Simulation summary

Formula & Space group & System & Theory & Result \\
\hline
BaAuSn3 & P4/nmm, tetragonal & - & isotropic Eliashberg theory in PBEsol & superconducting transition temperature from isotropic Eliashberg theory 0.1 K \\
sodium telluride & Fm-3m, cubic & - & r2SCAN+rVV10 & net magnetization 0.0 Bohr magnetons per atom \\
Bi2HgSnF5 & P-1 & - & HISS & calculated HISS band gap 0.72 eV; calculated smallest vertical gap relative to the band gap Eg, both from HISS 0.61 eV \\
Bi3SI7 & P3m1 & - & HSE06 & calculated bandgap energy 2.6 eV \\
CsBr2Cl & P2/m & gap: HSE06, wavelength: 589, thickness: 500 & r2SCAN+rVV10 with independent particles and HSE06's gap, at long wavelengths & long-wavelength refractive index (IPA) 2.05; zero-frequency birefringence at the independent-particle level 0.724 \\
Cu2MgSiTe4 & I-42m, tetragonal & - & r2SCAN+rVV10 & ρ 5.23 g/cm3; E_hull (compound itself excluded from the hull) 23 meV atom⁻¹; atomization energy per atom 3.43 eV/atom \\
Sr3As2O3Te3 & R3m, rhombohedral & - & at 0 K, r2SCAN+rVV10 & maximum rij^S 11.91 pm/V; largest product of refractive index cubed and clamped Pockels coefficient 169.4 pm/V; constant-strain n³r normalised by the permittivity along the field for the most favourable direction 14.95 pm/V \\
Ba3CaPt & R3m, rhombohedral & - & r2SCAN & average interband ε2 from 800 to 2500 nm 23.6; average C_abs/V of a small sphere in water (λ = 700–1350 nm) 10.3 μm² per μm³; average C_abs/V of a small sphere in water (λ = 400–700 nm) 40.1 μm² per μm³ \\
B1 barium telluride & - & temperature: 300, bands: hse06, carriers: electrons, doping: 19 & AMSET (r2SCAN's bands fitted to HSE06's, with spin-orbit coupling) & n-type Seebeck coefficient S (10¹⁹ cm⁻³, 300 K, AMSET) -286 μV/K; maximum n-type power factor at 300 K (AMSET) 21.0 μW/(cm K²); peak n-type ZT at 300 K with an assumed lattice thermal conductivity 0.43 \\
Ca2Pd2Zn & Immm, orthorhombic & - & r2SCAN & minimum over directions of the r2SCAN phonon-limited resistivity ρ at 300 K 6.34 uOhm cm; r2SCAN electrical resistivity anisotropy ratio (max/min) 1.92; phonon-limited resistivity at 77 K from the Ziman formula (r2SCAN) 1.69 uOhm cm; r2SCAN relative temperature coefficient of the electron-phonon resistivity, d(ln ρ)/dT, at 300 K 0.351 % per K; electron transport lifetime τtr at 300 K (Drude model, r2SCAN) 19.7 fs; unscreened plasma frequency ωp from the r²SCAN functional 5.22 eV \\
GeSi2 & Cmc2_1, orthorhombic & - & HSE06 & calculated bandgap energy 0.9 eV \\
K2AgSbS3 & P213 & - & r2SCAN, averaged at 300 K & average hole effective mass 10.22 m_0 \\